DFT results

Compound & Space group & System & Theory & Remark & Result \\
\hline
gas-phase reaction SeH(NHtBu) → SeH(NH2) + Me2C=CH2 & - & - & PBE0-D3(BJ) & not checked against measurements & activation enthalpy at 298 K (one step) 250.5 kJ/mol; activation entropy at 298 K and 1 bar (one step) 6 J/(mol K) \\
interstitial O2 in an amorphous In–Ga–Zn oxide with atomic ratio In:Ga:Zn = 3:1:2 & - & void-adjacent site where it sits as triplet O2 in charge state 0, neither O bonded to a metal, E_F at the CBM, relative to O2 gas & hybrid DFT (HSE06) & a learned potential made the glass; not checked against measurements, and a related check on crystals missed; without dispersion; one site in one model & formation energy (charge 0) 1.72 eV \\
3C-SiC & F-43m & Sn on Si's site, neutral, 1e20 defects/cm³ & PBEsol (partly with r2SCAN force constants) + T-matrix and Boltzmann transport & the same calculation in r2SCAN missed its lab check; may not be converged in the phonon mesh; from a small supercell, whose images affect the defect strongly & lattice thermal conductivity at 200 K 257 W/(m K); lattice thermal conductivity at 400 K 155 W/(m K); lattice thermal conductivity at 600 K 111 W/(m K) \\
pristine tungsten (100) surface & - & one impact of a neutral 15 eV He atom, 0° off-normal, 0 K slab, initial line of flight 1.87 and 1.94 Å from two W atoms of the top layer, depth z positive into the slab from the outermost host atom & r2SCAN molecular dynamics & one trajectory, not a mean & kinetic energy of the slab (at 15.4 fs) 0.34 eV; kinetic energy of the slab (at 18.5 fs) 0.97 eV; kinetic energy of the slab (at 24.3 fs) 1.10 eV; kinetic energy of the slab (at 26.9 fs) 1.05 eV; kinetic energy of the slab (at 29.4 fs) 0.99 eV; kinetic energy of the slab (at 34.4 fs) 0.84 eV \\
α-Al2O3 (0001) (hydroxylated, bridging OH: 15.3 nm⁻²) & - & C atom (in C6H15O3Si; bonded to 2 H, O and C; one of 3 alike) of the adsorbed product of the step O-H* + Si(OEt)4 → O-Si(OEt)3* + EtOH, adsorbate coverage of 0.73 per nm² & r2SCAN on r2SCAN+rVV10 geometries & the product may have lower forms & Bader charge of C (ground state) 0.51 e; Bader charge of C (with the core hole, counting its charge) -0.57 e; adsorbate's gain of Bader electrons with the core hole (which overstates the charge transfer) 0.10; range of the initial-state C 1s shifts over the like atoms (highest less lowest) 0.20 eV \\
Rh4 cluster adsorbed on the clean (-111) surface of monoclinic HfO2 & - & most stable cluster geometry obtained, surface reaction not included & rev-vdW-DF2 & the same calculation in r2SCAN+rVV10 missed its lab check; rests on an intact structure that is metastable against reacting with the surface & binding energy per atom against isolated adatoms (positive if bound) 1.16 eV; energy to detach one atom as an isolated adatom 2.27 eV \\
a Si dangling bond (backed by three O) near the interface of SiO2 on Si(001) (model 3) & - & 3.6 Å into the amorphous SiO2 from interface 2, total charge 0, reaction: Si-H + HF → Si-F + H2 & DFT (r2SCAN) & one path at one site in one model; more than one step, with one saddle converged; not checked against measurements & energy of the transition state relative to the neutral passivated site alone and HF in the gas 1.16 eV \\
the gas-phase reaction W(NEtMe)6 + NH3 → W(NH2)(NEtMe)5 + HNEtMe & - & - & r2SCAN-D4//PBE0-D3(BJ) & not checked against measurements; the barrier from the reactants' complex may be much higher & activation enthalpy at 298 K (one step, from separated reactants) 247.6 kJ/mol \\